DFT results

When PbB2HfS6 (R-3) is calculated with PBEsol (remark: without LO-TO splitting), the highest zone-center phonon frequency is 821 cm⁻¹.

We ran MACE-MPA-0 (machine-learned potential) on Zr4GaSi (I422, #97) (remark: without LO-TO splitting) and found that its highest zone-center phonon frequency is 226 cm⁻¹.

When TiIrBi (F-43m, #216) (P = 2 GPa) is calculated with HSE06 (remark: without LO-TO splitting), the highest zone-center phonon frequency is 215 cm⁻¹.

When orthorhombic NiGe (Pnma, #62) (-3% biaxial strain parallel to (001), zero out-of-plane strain) is calculated with HSE06 (remark: without LO-TO splitting), the highest zone-center phonon frequency is 309 cm⁻¹.

When InGaNAs (R3m) (-1% biaxial strain in the (0001) plane) is calculated with MACE-MPA-0 (machine-learned potential) (remark: without LO-TO splitting), the highest zone-center phonon frequency is 465 cm⁻¹.

We ran r²SCAN on SrCo2Sn2 (I4/mmm) (remark: without LO-TO splitting) and found that its highest zone-center phonon frequency is 247 cm⁻¹.

We ran PBEsol on SrMgIrGa (R3m, #160) (remark: without LO-TO splitting) and found that its highest zone-center phonon frequency is 269 cm⁻¹.

When Y2CoRu3P4 (C222) (-1% biaxial strain in the (001) plane) is calculated with PET-OMat-S (machine-learned potential) (remark: without LO-TO splitting), the highest zone-center phonon frequency is 428 cm⁻¹.

We ran SevenNet-l3i5 (machine-learned potential) on InGdPtGe2 (I-4m2) (remark: without LO-TO splitting) and found that its highest zone-center phonon frequency is 227 cm⁻¹.

We ran r²SCAN on ZrTe (P-6m2, #187) (biaxial ε∥ = +1.6%, (10-10) plane) (remark: without LO-TO splitting) and found that its highest zone-center phonon frequency is 197 cm⁻¹.

We ran SevenNet-0 (machine-learned potential) on cubic antiperovskite K3OI (remark: without LO-TO splitting) and found that its highest zone-center phonon frequency is 221 cm⁻¹.

We ran MACE-MPA-0 (machine-learned potential) on Hf4ZnO2S (P-6m2, #187) (remark: without LO-TO splitting) and found that its highest zone-center phonon frequency is 317 cm⁻¹.